First-principles data

With r2SCAN+rVV10, we obtain for C15H8OCl4 (space group P1, #1) a DOS effective mass md* of the conduction band of 4.0 m_0, an effective density of states for electrons at T = 300 K of 2e+20 cm^-3, an energy difference between the first and second conduction bands of 1.15 eV, a mh* of 7.3 m_0, an effective hole mass for density of states calculations of 5.7 m_0 and a NV (300 K) of 3.4e+20 cm^-3.

Calculations on CaCuNpSe3 (space group Cmcm) with r²SCAN yield a DOS effective mass md* of the conduction band of 0.51 m_0, an effective density of states for electrons at T = 300 K of 9.1e+18 cm^-3, an energy separation to the next conduction band of the same spin of 0.22 eV, an E_CBM(opposite spin) − E_CBM of 0.45 eV, a mh* of 0.78 m_0 and an effective hole mass for density of states calculations of 0.67 m_0.